Calculated properties

- Ge2SiSn (space group Cm), +1% uniaxial strain parallel to [100]: PET-OMat-S+D3(BJ) (machine-learned potential) E_strain 0.790 meV/atom, uniaxial stress (tension positive) 1.021 GPa
- BiNbS2Se2, sheet, +4.5% biaxial strain in its plane: revPBE E_strain 27.62 meV/atom, mean in-plane 2D stress (positive = tensile) 2.012 N/m
- SeTe7W4 (space group P3m1), (0001) plane strained biaxially by +2%, remaining dimensions unchanged: rev-vdW-DF2 E_strain 9.741 meV/atom, direction-averaged in-plane stress σip (positive for tension) 3.076 GPa
- NbVO4 (space group Cmmm), +1.5% biaxial strain in the (001) plane: MACE-MPA-0 (machine-learned potential) (remark: not the ground state) E_strain 4.008 meV/atom, direction-averaged in-plane stress σip (positive for tension) 3.650 GPa
- CaMoO3 (space group Cmcm), -4.5% biaxial strain in the (001) plane, other dimensions held: GGA-PBEsol (remark: doubtful) E_strain 65.23 meV/atom
- Cd3SeTe2 (space group Imm2), +2.25% biaxial strain in the (001) plane: PET-OMat-S+D3(BJ) (machine-learned potential) E_strain 3.663 meV/atom, direction-averaged in-plane stress σip (positive for tension) 0.784 GPa
- Fe3NRh (space group Pm-3m), +1.6% equibiaxial strain in (111): r²SCAN (remark: doubtful) E_strain -1.190 meV/atom, direction-averaged in-plane stress σip (positive for tension) -0.503 GPa
- MgO4Zn3 (space group P3m1), -3% equibiaxial strain in (0001): rigid-ion Morse (force field) E_strain 12.94 meV/atom, direction-averaged in-plane stress σip (positive for tension) -6.170 GPa
- CGeSi4Sn2 (space group Cm), -0.75% equibiaxial strain in (001): MACE-MPA-0 (machine-learned potential) E_strain 0.929 meV/atom, direction-averaged in-plane stress σip (positive for tension) -0.941 GPa
- wurtzite GaN (space group P63mc), +3.6% shear strain between [0001] and [11-20]: Tersoff (force field) E_strain 3.779 meV/atom, stress in shear 2.999 GPa
- Ge5Si9 (space group R3m), -1% equibiaxial strain in (10-10): PET-MAD-S 1.6 (machine-learned potential) E_strain 2.251 meV/atom, direction-averaged in-plane stress σip (positive for tension) -1.738 GPa
- AsIn8P7 (space group Fmm2), -1% equibiaxial strain in (001): PET-OMAD-S (machine-learned potential) E_strain 1.308 meV/atom, direction-averaged in-plane stress σip (positive for tension) -0.840 GPa